Q: What does r²SCAN+rVV10 give for the band of the skeletal bend at CH bonded to two C, Pt and Ru (mixed with the bend of CH bonded to two C, Pt and Ru; the higher in wavenumber of 2 such; one mode per cell) at the reacting site after the step Pt(MeCp)Me3 → C9H15Pt* + H* (Pt(MeCp)Me3 dissociates at a C-H bond of the ring's methyl) on Ru(0001) (clean) (lateral cell size 1.0 nm²) (remark: not checked against measurements; the product may have lower forms)?
A: The per-cell infrared absorption intensity for light polarized normal to the surface is 0.3 km/mol.

Task: estimate the RPBE on r²SCAN geometries result for vacancy-mediated Cd diffusion in titanium disilicide (Cmcm) (substituting for Si, with an Si vacancy partner, cell setting a < c < b) (remark: not checked against measurements).
Answer: solute–vacancy binding enthalpy at 0 K (positive when the pair is bound) -0.04 eV

Q: What does r²SCAN+rVV10 give for NO on clean Pd(111) (non-dissociative adsorption, θ = 0.95 nm⁻²)?
A: The slab deformation energy is 0.10 eV, the molecular deformation energy on adsorption is 0.09 eV, the interaction energy of the deformed adsorbate and surface is -2.74 eV, the E_ads,nl (nonlocal dispersion part of the adsorption energy) is -0.18 eV, the change in zero-point energy upon adsorption is 0.07 eV and the largest harmonic wavenumber of the adsorbed species is 1568 cm⁻¹.

Task: estimate the BEEF-vdW on rescaled rev-vdW-DF2 geometries result for in-diffusion of H at ferromagnetic Co(0001) (7 H adatoms per cell (14.7 per nm²), the least tightly bound one going from its lowest-energy adsorbed state to its lowest-energy absorbed state up to 2.15 Å deep, the rest staying on the surface) (remark: not checked against measurements; the saddle leads to a state with another adatom moved).
Answer: overall energy barrier without zero-point correction 0.75 eV

Task: estimate the detailed balance with unit sticking on optB88-vdW//rev-vdW-DF2 result for Ni(CO)4 on Al-terminated NiAl(100) (remark: the same calculation in rev-vdW-DF2 missed its lab check on binding energies; some starts fell apart, so it may be short-lived).
Answer: log10 of the rate constant for desorption in s⁻¹ at 200 °C -4.6, log10 of the rate constant for desorption in s⁻¹ at 300 °C -0.5 and log10 of the rate constant for desorption in s⁻¹ at 400 °C 2.3

Q: What does harmonic transition-state theory on optB88-vdW//rev-vdW-DF2 give for the reaction Co(tmeda)Cl2* → Co(CH3N(CH3)CH2CHN(CH3)CH3)Cl2* + H* on Si-terminated CoSi2(111) precovered with 5.4 CH3 per nm² (1.49 nm² cell, tmeda: tetramethylethylenediamine) (remark: the same calculation in rev-vdW-DF2 missed its lab check on clean surfaces' barriers; the surface itself rearranges; any barrier to entering the layer is left out; only an estimate, as no saddle converged; may be too fast, as any rise to the separated fragments isn't counted)?
A: The log10 of the reactive sticking probability at 300 °C, assuming no blocking by the layer is 0.0.

Task: estimate the HSE06 ΔSCF on r²SCAN+rVV10 geometries result for a Cl atom (bonded to Hf, and to Ti of the surface; one of 3 alike) of intact adsorbed HfCl4 on bare TiO2 anatase (101) surface (adsorbate coverage of 0.86 per nm²) (remark: its lab check passed, but had no case like this).
Answer: Cl 2p3/2 BE (vs. E_vac of the adsorbate-free surface, one-point calibration to experiment) 203.91 eV

Task: estimate the HSE06 on r²SCAN+rVV10 geometries result for ZrSSe (Se/Zr/S, bottom to top) atop monolayer ZrS2, AbC BaC stacking (stacking order: bottom → top, anions: uppercase, in-plane lattices: strained to match) (remark: not checked against measurements).
Answer: VB edge position at Γ relative to E_vac on the upper side -6.383 eV, fraction of the VBM probability density in layer 1 from the bottom 0.00 %, fraction of the VBM probability density in layer 2 from the bottom 100 %, EC(M) − E_vac,top -5.061 eV, layer 1 character of the conduction-band minimum (bottom layer = 1) 89 % and layer 2 character of the conduction-band minimum (bottom layer = 1) 11 %

Task: estimate the r²SCAN molecular dynamics result for the recoil ejection of Hf from the surface of hydroxylated monoclinic HfO2(-111), with 2.3 terminal OH, 2.3 bridging OH and 2.3 H2O per nm² (kick along the outward normal to the Hf atom, which has 6 Hf-O bonds to the surface and lies 2.31 Å below the highest atom, 1.31 nm² cell at 0 K, one trajectory after a recoil of 20.85 eV, the departing fragment being the kicked atoms with any ligands that hung on them, less any that have broken away) (remark: may be off, as the trajectory didn't conserve energy well).
Answer: height of the departing fragment above its starting position at 122.8 fs 3.51 angstrom, height of the departing fragment above its starting position at 155.8 fs 4.00 angstrom, height of the departing fragment above its starting position at 194.89 fs 4.51 angstrom, height of the departing fragment above its starting position at 249.37 fs 5.00 angstrom, height of the departing fragment above its starting position at 298.88 fs 5.50 angstrom and height of the departing fragment above its starting position at 346.42 fs 6.00 angstrom

Q: What does transition-state theory on RPBE with r²SCAN+rVV10's prefactor give for an adsorbed Al monomer at a type-B step (triangular microfacet) on Os(0001) (remark: the same calculation in r2SCAN+rVV10 missed its lab check on barriers)?
A: The k_edge per path for hopping along the step foot (T = 25 °C) is 2e+09 s⁻¹, the k_edge per path for hopping along the step foot (T = 100 °C) is 8.6e+09 s⁻¹, the k_edge per path for hopping along the step foot (T = 250 °C) is 4.5e+10 s⁻¹ and the k_edge per path for hopping along the step foot (T = 400 °C) is 1.1e+11 s⁻¹.

Task: estimate the HSE06 result for interstitial Ir in beta-Si3N4 (P63/m) (charge +1, spin 1, about S6 symmetry, nucleus: Si with 4 N at 1.71 to 1.76 Å, 2.81 Å from the atom with the most spin, mean of 6 alike) (remark: the isotropic part lacks core polarization).
Answer: ²⁹Si isotropic hf coupling (Axx + Ayy + Azz)/3 0.65 MHz and A_dip(²⁹Si) (A∥ = A_iso + 2A_dip) -0.51 MHz

Q: What does RPBE on r²SCAN geometries give for the recoil ejection of N from the surface of clean Mo(110) surface after addition of 1.2 N/nm² (outward normal impulse on an outermost nitrogen atom bound to the surface via 4 molybdenum neighbors, 0.84 nm² simulation cell at 0 K) (remark: the same calculation in r2SCAN missed its lab check on differences between elements' cohesive energies)?
A: The frozen-geometry removal energy E_rem of neutral N is 6.36 eV.